Simulation summary

| Formula | Symmetry | Theory | Total magnetic moment per atom [μB per atom] |
|---|---|---|---|
| Ni6OF11 | No. 6 | r2SCAN+U | 0.0 |
| Pu5Ru3 | No. 140 | r2SCAN | 3.2 |
| CrNpO4(OH)2 | P-1 | r2SCAN+U | 0.3 |
| CsCuRhCl6 | No. 5 | r2SCAN+rVV10 | 0.1 |